[r2SCAN+rVV10] tetragonal Ba2In2Bi5 (P4/mmm): width of hyperbolic range = 0.00 eV, mean interband ε2 from 800 to 2500 nm = 41
[DFT (r2SCAN)] tetragonal Ba2Rh4InSn3 (P-4m2), 119Sn Mössbauer effect: mean isomer shift against CaSnO3 or SnO2 = 1.82 mm/s
[hybrid DFT (HSE06)] monoclinic KCoScCl6 (C2): sizes of the largest moments within atomic spheres (Co) = 2.69 μB
[r2SCAN + SOC] cubic Pt2NiAl (Fm-3m): orbital moments (spins along a, Pt) = -0.005 μB, orbital moments (spins along a, Ni) = 0.035 μB
[r2SCAN+U] Sr2NiRuO6 (P4/mnc): magnetisation = 0.39 T, spin polarisation at Fermi level = 100 %
[DFT (r2SCAN)] orthorhombic La2Au3Si (Fmmm): elastic constant (C44) = 29.5 GPa, elastic constant (C55) = 26.9 GPa, elastic constant (C66) = 22.8 GPa
[DFT (r2SCAN)] monoclinic Zr2Ru3Ga2 (C2/m): mean Bader charge (Zr) = 1.59 e, mean Bader charge (Ru) = -1.09 e, mean Bader charge (Ga) = 0.04 e
[DFT (r2SCAN)] tetragonal KBS2O8 (P4/ncc): volume = 13 Å³/atom
[DFT (r2SCAN)] tetragonal Zr5TaSb2 (I4/mcm): mean interband ε2 from 800 to 2500 nm = 39
[DFT (r2SCAN)] monoclinic Sr2IrNbO6 (C2/m): distance to the next valence band = 0.01 eV
[DFT (r2SCAN)] tetragonal Nb4NiB (P4/mcc): volume = 15 Å³/atom
[r2SCAN+rVV10] triclinic C9H8O4 (P-1): distance to the next valence band = 0.00 eV
[DFT (r2SCAN)] monoclinic Mg5Al7O16 (P2/m): formation energy = -3.1 eV/atom
[DFT (r2SCAN)] monoclinic Zn2TiF8 (C2/m): electron density of states mass = 6.5 m_e, effective density of conduction states at 300 K = 4.2e+20 per cm³, distance to the next conduction band = 0.12 eV, hole mass = 3.5 m_e, hole density of states mass = 13 m_e, effective density of valence states at 300 K = 1.1e+21 per cm³
[DFT (r2SCAN)] cubic V6RhCu (Pm-3): bulk modulus = 215 GPa
[DFT (r2SCAN)] monoclinic CaNiGe (C2/m): colour CIELAB (L*) = 74, colour CIELAB (a*) = 4, colour CIELAB (b*) = 8, colour CIELAB (C*) = 9